DFT results

At the DFT-r2SCAN level, WTeO6 (space group P4/mmm) (at 15 GPa) shows a lattice parameter a of 3.708 angstrom, a c of 7.399 angstrom, a density ρ of 6.652 g cm⁻³, an average nearest-neighbor distance of 1.850 angstrom, a shortest O–X distance (X in the first shell) of 1.843 angstrom and a longest center-to-vertex distance in the O coordination polyhedron of 1.857 angstrom.

At the PBE+D3(BJ) level, VSe2 (space group P-3m1) shows a lattice parameter a of 3.295 angstrom, a c of 5.986 angstrom, a density ρ of 6.164 g cm⁻³ and an average nearest-neighbor distance of 2.469 angstrom. In experiments on it, a = 3.355, c = 6.134 Å (CdI2 type).

According to PBE+D3(BJ), VSnSe4 (space group P-3m1) ((0001) biaxial strain, ε = +1.5%) has a lattice parameter a of 3.703 angstrom, a c of 11.44 angstrom, a density ρ of 5.932 g cm⁻³, an average nearest-neighbor distance of 2.624 angstrom, a shortest V–X distance (X in the first shell) of 2.555 angstrom and a longest center-to-vertex distance in the V coordination polyhedron of 2.555 angstrom.

At the DFT-PBEsol level, MnSe (space group P6_3/mmc) ((11-20) biaxial strain, ε = +2.4%) (remark: not the ground state) shows a lattice parameter a of 3.816 angstrom, a c of 5.805 angstrom, a density ρ of 6.201 g cm⁻³, an average nearest-neighbor distance of 2.605 angstrom, a shortest Se–X distance (X in the first shell) of 2.605 angstrom and a longest center-to-vertex distance in the Se coordination polyhedron of 2.650 angstrom. Measurements on unstrained MnSe (Fm-3m) find a density of 5.59 g/cm³. Measurements on unstrained MnSe (NiAs type, P63/mmc) find a = 3.87, c = 6.3 Å (powder, 4.2 K, neutron diffraction).

At the DFT-PBEsol level, AgCrSSe (space group R3m) (uniaxial [0001] strain of +1.5%) shows a lattice parameter a of 3.558 angstrom, a c of 20.67 angstrom, a density ρ of 5.955 g cm⁻³, an average nearest-neighbor distance of 2.418 angstrom, a shortest Ag–X distance (X in the first shell) of 2.398 angstrom and a longest center-to-vertex distance in the Ag coordination polyhedron of 2.398 angstrom.

According to DFT-r2SCAN, Pd3IrPt2Ge3 (space group Pm) has a lattice parameter a of 6.353 angstrom, a cell length b of 3.747 angstrom, a c of 6.360 angstrom, a density ρ of 13.44 g cm⁻³, an average nearest-neighbor distance of 2.489 angstrom and a β angle of the conventional unit cell of 114.0 deg.

According to DFT-PBEsol, Fe3Co3PtNi5 (space group Pm) (uniaxial [001] strain of -1.2%) has a lattice parameter a of 5.001 angstrom, a cell length b of 3.538 angstrom, a c of 7.797 angstrom, a density ρ of 10.49 g cm⁻³, an average nearest-neighbor distance of 2.422 angstrom and a shortest Co–X distance (X in the first shell) of 2.387 angstrom.

At the DFT-PBEsol level, an atomically thin sheet of TaNbSe2S2I4 (uniaxial strain of +3% in the sheet plane, transverse to the shortest primitive vector) shows a lattice parameter a of 7.244 angstrom, a cell length b of 11.74 angstrom, an average nearest-neighbor distance of 2.543 angstrom, a height difference Δz between the highest and lowest atoms of 4.359 angstrom, a shortest Nb–X distance (X in the first shell) of 2.476 angstrom and a longest center-to-vertex distance in the Nb coordination polyhedron of 2.977 angstrom.

At the DFT-PBE level, SrAuNiSn2 (space group P4/nmm) shows a lattice parameter a of 4.674 angstrom and a c of 10.55 angstrom.

According to DFT-PBEsol, ordered EuCd0.5Zn0.5 (space group P4/mmm) (at 2 GPa) has a lattice parameter a of 3.652 angstrom, a c of 7.457 angstrom, a density ρ of 8.041 g cm⁻³, an average nearest-neighbor distance of 3.152 angstrom, a shortest Cd–X distance (X in the first shell) of 3.255 angstrom and a longest center-to-vertex distance in the Cd coordination polyhedron of 3.729 angstrom.

At the DFT-r2SCAN level, an atomically thin sheet of In6Se5S shows a lattice parameter a of 4.012 angstrom, a cell length b of 20.83 angstrom, an average nearest-neighbor distance of 2.620 angstrom and a height difference Δz between the highest and lowest atoms of 5.372 angstrom.

According to DFT-r2SCAN, tetragonal Mo2N ((001) biaxial strain, ε = -2%) has a lattice parameter a of 4.178 angstrom, a c of 8.108 angstrom, a density ρ of 9.665 g cm⁻³, an average nearest-neighbor distance of 2.091 angstrom, a shortest N–X distance (X in the first shell) of 2.091 angstrom and a longest center-to-vertex distance in the N coordination polyhedron of 2.114 angstrom. In the lab, unstrained Mo2N (β, tetragonal, I41/amd) shows a = 4.204 Å and a density of 9.3 g/cm³.

According to DFT-PBEsol, FeCdIn8 (space group C222) has a lattice parameter a of 6.892 angstrom, a cell length b of 10.51 angstrom, a c of 6.660 angstrom, a density ρ of 7.485 g cm⁻³, an average nearest-neighbor distance of 2.701 angstrom and a shortest In–X distance (X in the first shell) of 2.655 angstrom.

According to DFT-PBEsol, ordered InP0.75As0.25 (space group Cm) ((010) biaxial strain, ε = -0.5%) has a lattice parameter a of 13.84 angstrom, a cell length b of 4.211 angstrom, a c of 7.224 angstrom, a density ρ of 5.024 g cm⁻³, an average nearest-neighbor distance of 2.547 angstrom and a shortest In–X distance (X in the first shell) of 2.530 angstrom.

At the DFT-PBEsol level, an atomically thin sheet of TaSnSe4 (uniaxial Δa/a0 = +3%, with a the shortest lattice vector) shows a lattice parameter a of 3.722 angstrom, a cell length b of 6.674 angstrom, an average nearest-neighbor distance of 2.609 angstrom, a height difference Δz between the highest and lowest atoms of 3.092 angstrom, a shortest Ta–X distance (X in the first shell) of 2.559 angstrom and a longest center-to-vertex distance in the Ta coordination polyhedron of 2.615 angstrom.

According to DFT-PBE, Cs2RbF3 (space group I4/mmm) ((110) biaxial strain, ε = -1.2%) has a lattice parameter a of 4.242 angstrom, a c of 17.78 angstrom, a density ρ of 4.239 g cm⁻³, an average nearest-neighbor distance of 2.889 angstrom, a shortest Rb–X distance (X in the first shell) of 2.843 angstrom and a longest center-to-vertex distance in the Rb coordination polyhedron of 3.029 angstrom.

At the DFT-PBE level, Co4HfNbSi4 (space group Cmmm) ((010) biaxial strain, ε = +1.6%) shows a lattice parameter a of 5.294 angstrom, a cell length b of 9.588 angstrom, a c of 5.295 angstrom, a density ρ of 7.655 g cm⁻³, an average nearest-neighbor distance of 2.372 angstrom and a shortest Hf–X distance (X in the first shell) of 2.889 angstrom.

According to DFT-PBE, Cs2Pb2Cl3Br3 (space group P-4m2) ((001) biaxial strain, ε = +1%) has a lattice parameter a of 5.937 angstrom, a c of 11.70 angstrom, a density ρ of 4.134 g cm⁻³, an average nearest-neighbor distance of 3.166 angstrom, a shortest Cl–X distance (X in the first shell) of 2.834 angstrom and a longest center-to-vertex distance in the Cl coordination polyhedron of 2.969 angstrom.

At the DFT-PBEsol level, ZrPtNi2Si4 (space group Pm) shows a lattice parameter a of 5.020 angstrom, a cell length b of 3.537 angstrom, a c of 6.324 angstrom, a density ρ of 7.652 g cm⁻³, an average nearest-neighbor distance of 2.350 angstrom and a β angle of the conventional unit cell of 94.16 deg.

According to DFT-PBEsol, spinel LiZnNbO4 (uniaxial [001] strain of +0.8%) has a lattice parameter a of 6.047 angstrom, a c of 8.414 angstrom, a density ρ of 4.949 g cm⁻³, an average nearest-neighbor distance of 1.931 angstrom, a shortest Nb–X distance (X in the first shell) of 1.870 angstrom and a longest center-to-vertex distance in the Nb coordination polyhedron of 2.153 angstrom. In experiments on unstrained LiZnNbO4 (spinel-type, tetragonal, P4122), a = 6.079, c = 8.401 Å (powder).

At the DFT-PBE level, Ho5Pr3CoCd3 (space group P6_3mc) shows a lattice parameter a of 10.47 angstrom and a c of 7.067 angstrom.

At the DFT-PBE level, ZrTa4C5 (space group C2/m) ((001) biaxial strain, ε = -1.2%) shows a lattice parameter a of 10.47 angstrom, a cell length b of 3.156 angstrom, a c of 7.862 angstrom, a density ρ of 12.82 g cm⁻³, an average nearest-neighbor distance of 2.226 angstrom and a shortest Zr–X distance (X in the first shell) of 2.285 angstrom.

At the DFT-PBEsol level, an atomically thin sheet of Cr3CoS4Br4 (uniaxial Δa/a0 = -1.2%, with a the shortest lattice vector) shows a lattice parameter a of 4.538 angstrom, a cell length b of 6.901 angstrom, an average nearest-neighbor distance of 2.342 angstrom, a height difference Δz between the highest and lowest atoms of 5.585 angstrom, a shortest Br–X distance (X in the first shell) of 2.410 angstrom and a longest center-to-vertex distance in the Br coordination polyhedron of 2.489 angstrom.

At the DFT-PBE level, TiNb3Co8 (space group P-4m2) (-1% biaxial strain in the (001) plane) shows a lattice parameter a of 4.695 angstrom, a c of 6.773 angstrom, a density ρ of 8.875 g cm⁻³, an average nearest-neighbor distance of 2.478 angstrom, a shortest Ti–X distance (X in the first shell) of 2.754 angstrom and a longest center-to-vertex distance in the Ti coordination polyhedron of 2.879 angstrom.

According to PBE+D3(BJ), bayerite H3AlO3 (space group P2_1/c) ((100) biaxial strain, ε = -1%) has a lattice parameter a of 4.738 angstrom, a cell length b of 8.572 angstrom, a c of 5.013 angstrom, a density ρ of 2.622 g cm⁻³, an average nearest-neighbor distance of 1.111 angstrom and a shortest O–X distance (X in the first shell) of 0.981 angstrom. When unstrained H3AlO3 (bayerite, P21/c) is measured, the density is 2.53 g/cm³ (298 K).

At the DFT-PBEsol level, Ca2SrTi3O9 (space group Amm2) (uniaxial [100] strain of -4.5%) shows a lattice parameter a of 3.678 angstrom, a cell length b of 16.68 angstrom, a c of 5.620 angstrom, a density ρ of 4.385 g cm⁻³, an average nearest-neighbor distance of 1.960 angstrom and a shortest Ca–X distance (X in the first shell) of 2.366 angstrom.

According to DFT-PBE, CoPd2Au2Cu (space group Pm) ((001) biaxial strain, ε = +2%) has a lattice parameter a of 5.016 angstrom, a cell length b of 2.851 angstrom, a c of 6.509 angstrom, a density ρ of 13.01 g cm⁻³, an average nearest-neighbor distance of 2.619 angstrom and a shortest Pd–X distance (X in the first shell) of 2.563 angstrom.

At the DFT-r2SCAN level, NbTiMoN3 (space group Amm2) (-0.8% biaxial strain in the (001) plane) shows a lattice parameter a of 2.784 angstrom, a cell length b of 2.886 angstrom, a c of 15.04 angstrom, a density ρ of 7.660 g cm⁻³, an average nearest-neighbor distance of 2.165 angstrom and a shortest Nb–X distance (X in the first shell) of 2.182 angstrom.

According to DFT-r2SCAN, InBN2 (space group Cm) (uniaxial [010] strain of +3%) has a lattice parameter a of 12.90 angstrom, a cell length b of 2.860 angstrom, a c of 5.296 angstrom, a density ρ of 5.523 g cm⁻³, an average nearest-neighbor distance of 1.656 angstrom and a shortest N–X distance (X in the first shell) of 1.467 angstrom.

According to rev-vdW-DF2, ZnSnO2 (space group P4mm) has a lattice parameter a of 3.882 angstrom, a c of 4.576 angstrom, a density ρ of 5.203 g cm⁻³, an average nearest-neighbor distance of 2.072 angstrom, a shortest Sn–X distance (X in the first shell) of 2.238 angstrom and a longest center-to-vertex distance in the Sn coordination polyhedron of 2.238 angstrom.

At the DFT-PBE level, In2GaAlO6 (space group R3) (uniaxial [0001] strain of +2%) shows a lattice parameter a of 5.246 angstrom, a c of 14.07 angstrom, a density ρ of 6.273 g cm⁻³, an average nearest-neighbor distance of 1.978 angstrom, a shortest O–X distance (X in the first shell) of 1.907 angstrom and a longest center-to-vertex distance in the O coordination polyhedron of 2.289 angstrom.

At the PBE+U level, Li4Mn3ZnO8 (space group C2/m) shows a lattice parameter a of 10.12 angstrom, a cell length b of 6.057 angstrom, a c of 6.038 angstrom and a β angle of the conventional unit cell of 125.8 deg.